Simulation summary

[PBEsol+SOC] Pt2Ta5Ti in P-4m2, No. 115: calculated band gap = 0.00 eV
[HSE06] 4H-silicon carbide: calculated band gap = 3.18 eV [measured: band gap = 3.27 eV (4H, 298 K)]
[HSE06] BiSn6Au3Sb2 in C2/m, No. 12, uniaxial [001] strain of +1.5%: calculated band gap = 0.00 eV
[HISS+SOC] ordered In0.75Ga0.25As0.75Sb0.25 in Pm, No. 6, uniaxial [001] strain of +1.5%: calculated band gap = 0.15 eV
[HLE16] ordered Ga0.6Al0.4As in R3m, No. 160: calculated band gap = 1.13 eV [measured: Ga0.6Al0.4As (alloy, F-43m): band gap = 1.92 eV (film, 296 K, band-edge photoluminescence peak energy, composition by AES)]
[HSE06] GaFe3Ge2 in Cmmm, No. 65: calculated band gap = 0.00 eV
[WC] TiAg2Na2S4 in C222, No. 21: calculated band gap = 1.28 eV
[HSE06] AlFe2Zr2 in Immm, No. 71, uniaxial [100] strain of -3%: calculated band gap = 0.00 eV